Simulation summary

LaYMg4Cd2 (P4/mmm); vdW-DF2; elastic stiffness coefficient c33 62.47 GPa; elastic stiffness coefficient c44 30.49 GPa; VRH Poisson's ratio 0.259; longitudinal sound speed in the polycrystalline material 3.912 km s⁻¹; S-wave velocity of the polycrystalline material 2.230 km s⁻¹; Debye characteristic temperature from elastic data 251.1 K